Simulation summary

Crystal  Symmetry  Method  Result  measured
GeSn₇  No. 215  DFT (PBE)  density 5.346 g/cm³; mean distance to the nearest neighbour 2.789 Å; lattice constant a 6.547 Å; mean distance from Ge to its 4 nearest neighbours 2.741 Å; mean distance from Sn to its 4 nearest neighbours 2.850 Å  -
In2Ga2AlPAs4  Cm  r2SCAN meta-GGA  density 4.953 g/cm³; mean distance to the nearest neighbour 2.465 Å; lattice constant a 21.30 Å; lattice constant b 4.091 Å; lattice constant c 5.810 Å; β of the conventional cell 105.7 °  -
Cd₄MgTe₆Zn  No. 8  DFT (PBEsol)  density 5.482 g/cm³; mean distance to the nearest neighbour 2.727 Å; lattice constant a 7.845 Å; lattice constant b 13.60 Å; lattice constant c 7.849 Å; β of the conventional cell 109.2 °  -
Co₆Fe₂Ni₆PdPt  No. 107  DFT (PBE)  density 9.961 g/cm³; mean distance to the nearest neighbour 2.511 Å; lattice constant a 5.108 Å; lattice constant c 14.30 Å; mean distance from Pt to its 12 nearest neighbours 2.569 Å; mean distance from Pd to its 12 nearest neighbours 2.574 Å  -
Co₈Sn₄TiV₃  No. 221  DFT (PBEsol)  density 9.032 g/cm³; mean distance to the nearest neighbour 2.572 Å; lattice constant a 5.952 Å; mean distance from V to its 8 nearest neighbours 2.574 Å; mean distance from Ti to its 8 nearest neighbours 2.588 Å  -
H₈HfV₂Zr  No. 166  DFT (PBE)  density 6.767 g/cm³; mean distance to the nearest neighbour 1.891 Å; lattice constant a 3.194 Å; lattice constant c 31.64 Å; mean distance from Zr to its 8 nearest neighbours 2.047 Å; mean distance from Hf to its 8 nearest neighbours 2.014 Å  -
Hf₃Mo₂N₆W  No. 143  DFT (PBE)  density 11.83 g/cm³; mean distance to the nearest neighbour 2.101 Å; lattice constant a 5.256 Å; lattice constant c 5.839 Å; mean distance from W to its 3 nearest neighbours 2.138 Å; mean distance from Mo to its 3 nearest neighbours 2.085 Å  -
Mo₃S₁₂W  No. 75  r²SCAN+D3(BJ)  density 3.762 g/cm³; mean distance to the nearest neighbour 2.154 Å; lattice constant a 5.779 Å; lattice constant c 11.32 Å; mean distance from W to its 5 nearest neighbours 2.286 Å; mean distance from Mo to its 5 nearest neighbours 2.292 Å  -
CaMgSe₂  No. 123  r2SCAN meta-GGA  density 3.917 g/cm³; mean distance to the nearest neighbour 2.866 Å; mean distance from Mg to its 6 nearest neighbours 2.867 Å; mean distance from Ca to its 6 nearest neighbours 2.867 Å  -
GeHf₂O₆  No. 5  DFT (PBEsol)  density 5.809 g/cm³; mean distance to the nearest neighbour 1.825 Å; lattice constant a 9.332 Å; lattice constant b 6.133 Å; lattice constant c 5.510 Å; β of the conventional cell 107.7 °  -
Ba₃Rb  No. 194  DFT (PBEsol)  density 3.218 g/cm³; mean distance to the nearest neighbour 4.379 Å; lattice constant a 8.952 Å; lattice constant c 7.396 Å; mean distance from Rb to its 12 nearest neighbours 4.516 Å  -
Cd₄SeTe₃  No. 215  DFT (PBEsol)  density 5.793 g/cm³; mean distance to the nearest neighbour 2.721 Å; lattice constant a 6.393 Å; mean distance from Te to its 4 nearest neighbours 2.802 Å; mean distance from Se to its 4 nearest neighbours 2.672 Å  -
Ag₂CS₃  No. 36  DFT (PBE)  density 4.389 g/cm³; mean distance to the nearest neighbour 1.985 Å; lattice constant a 10.91 Å; lattice constant b 5.857 Å; lattice constant c 7.674 Å; mean distance from C to its 4 nearest neighbours 2.122 Å  -
In  I4/mmm  DFT (PBE)  density 6.943 g/cm³; mean distance from In to its 12 nearest neighbours 3.390 Å  density 7.31 g/cm³ (A6, 298 K)
Bi4TeSe5  R3m  PBE+D3(BJ)  density 7.791 g/cm³; mean distance to the nearest neighbour 2.941 Å; lattice constant a 4.190 Å; lattice constant c 57.13 Å; mean distance from Te to its 3 nearest neighbours 3.024 Å; mean distance from Se to its 3 nearest neighbours 2.948 Å  -
Ge₃Hf₂O₁₆SiZr₂  No. 115  DFT (PBEsol)  density 6.310 g/cm³; mean distance to the nearest neighbour 1.784 Å; lattice constant a 6.657 Å; lattice constant c 6.183 Å; mean distance from Si to its 4 nearest neighbours 1.645 Å; mean distance from Ge to its 4 nearest neighbours 1.745 Å  -
S₅Te₃Ti₂W₂  No. 8  r²SCAN+D3(BJ)  density 6.573 g/cm³; mean distance to the nearest neighbour 2.482 Å; lattice constant a 26.15 Å; lattice constant b 3.312 Å; lattice constant c 5.932 Å; β of the conventional cell 98.15 °  -
Hf3ZrGa2  Fmm2  r2SCAN meta-GGA  density 10.77 g/cm³; mean distance to the nearest neighbour 2.785 Å; lattice constant a 5.290 Å; lattice constant b 9.483 Å; lattice constant c 9.420 Å; mean distance from Zr to its 5 nearest neighbours 2.867 Å  -
Ag₆ScZr  No. 187  r2SCAN meta-GGA  density 8.792 g/cm³; mean distance to the nearest neighbour 2.933 Å; lattice constant a 5.995 Å; lattice constant c 4.754 Å; mean distance from Ag to its 12 nearest neighbours 2.966 Å  -
AlGa₆InSb₈  No. 216  DFT (PBE)  density 5.184 g/cm³; mean distance to the nearest neighbour 2.701 Å; lattice constant a 12.53 Å; mean distance from Al to its 4 nearest neighbours 2.711 Å; mean distance from In to its 4 nearest neighbours 2.799 Å  -
Br₅Cl₅CsRbSn₄  No. 1  DFT (PBE)  density 3.789 g/cm³; mean distance to the nearest neighbour 2.825 Å; lattice constant a 8.461 Å; lattice constant b 8.490 Å; lattice constant c 9.781 Å; mean distance from Cs to its 10 nearest neighbours 3.772 Å  -
Al₂Ga₃InSb₆  No. 157  DFT (PBEsol)  density 5.152 g/cm³; mean distance to the nearest neighbour 2.668 Å; lattice constant a 7.565 Å; lattice constant c 7.208 Å; mean distance from In to its 4 nearest neighbours 2.802 Å; mean distance from Al to its 4 nearest neighbours 2.657 Å  -
C₃GePb₃Sn  No. 25  r2SCAN meta-GGA  density 8.503 g/cm³; mean distance to the nearest neighbour 2.330 Å; lattice constant a 3.788 Å; lattice constant b 7.928 Å; lattice constant c 5.521 Å; mean distance from Pb to its 2 nearest neighbours 2.349 Å  -
TaNb3AsP3  Cm  r2SCAN meta-GGA  density 7.997 g/cm³; mean distance to the nearest neighbour 2.545 Å; lattice constant a 12.00 Å; lattice constant b 3.353 Å; lattice constant c 6.751 Å; β of the conventional cell 106.3 °  -